Calculated properties

HIO3 (space group P212121), holes by HSE06 + SOC -> Seebeck coefficient at 300 K and a carrier concentration of 1e+18 cm⁻³ 621 μV/K, Seebeck coefficient at 300 K and a carrier concentration of 1e+19 cm⁻³ 424 μV/K, Seebeck coefficient at 300 K and a carrier concentration of 1e+20 cm⁻³ 240 μV/K, Seebeck coefficient at 300 K and a carrier concentration of 1e+21 cm⁻³ 95 μV/K
FeCo5S8 (space group No. 216), at 600 K by DFT-r2SCAN -> cubic-to-harmonic force ratio in percent at classical thermal displacements 24, Γ_4ph as a percentage of Γ_total for heat-carrying phonons 8, wave-like tunneling share of κ_L in percent 4
Mn3Cr2Si3O12 (space group Ia-3d) by DFT-HSE06 -> electronic dielectric constant 3.64, n 1.91, birefringence 0.000, electronic zero-frequency reflectivity R(0) 0.098, electronic polarizability α_e 22.8 Å³ per formula unit
TiAlYO5 (space group No. 55), at 300 K by DFT-r2SCAN -> 50% quantile of the κ_L-weighted phonon frequency distribution for a 100 nm grain size 98 cm-1, 90% quantile of the κ_L-weighted phonon frequency distribution for a 100 nm grain size 370 cm-1
Cd3MgO4 (space group No. 215), at 300 K by DFT-r2SCAN -> cubic-to-harmonic force ratio in percent at classical thermal displacements 23, Γ_4ph as a percentage of Γ_total for heat-carrying phonons 13, wave-like tunneling share of κ_L in percent 2
Ga2Pd2Sm (space group No. 139) by DFT-r2SCAN -> ħω_ph at 50% of cumulative ρ(77 K) 8.9 meV
Zr4C2SbSe (space group No. 187) by DFT-r2SCAN -> plasma frequency 3.8 eV, root-mean-square Fermi velocity 0.49 ×10⁶ m/s, ħω_ln 16 meV, ħω̄_2 26 meV, λ⟨ω²⟩ 390 meV², phonon energy at 50% of the integrated e-ph coupling strength λ 15 meV
Sc2La2BaO7 (space group No. 136), at 600 K by DFT-r2SCAN -> 50% quantile of the κ_L-weighted phonon frequency distribution for a 100 nm grain size 55 cm-1, 90% quantile of the κ_L-weighted phonon frequency distribution for a 100 nm grain size 329 cm-1